GGA-PBE gives N6 Ti5 Zr1 (010) (space group C2/m, #12) (9.2 Å slab) a surface energy of 2.62 J/m2.
MACE-MPA-0 (machine-learned potential) gives C1 Ge1 Si2 (space group P-4m2, #115) a volume of 14.9 Å³/atom.
r²SCAN predicts that Al1 In2 N4 Sc1 (010) (space group Cm, #8) (6.8 Å slab) has an electron affinity of 3.38 eV.
PBE+D3 gives a neutral Se vacancy (next to 3 In) in a sheet of InGaSe2 (under +2% of biaxial strain in its plane, 36-atom cell, from the pure elements) (remark: doubtful: it includes the strain energy of another functional's geometry) a formation energy of 1.90 eV.
rev-vdW-DF2 gives a two-dimensional crystal of In2 Mg1 Se4 (space group R-3m, #166) (1L) an electron affinity of 4.80 eV.
GGA-PBEsol gives Cd2 S3 Se2 Zn3 (11-20) (space group R3m, #160) (4.0 Å slab) a surface energy of 0.33 J/m2.
GGA-PBEsol predicts that Ba3TiMoO8 (space group R3m) (remark: doubtful) has an electron effective mass of 3.61 m_e.
LDA predicts that Pb7 S6 Se1 (110) (space group C2/m, #12) (8.3 Å slab) has an ionization potential of 5.01 eV.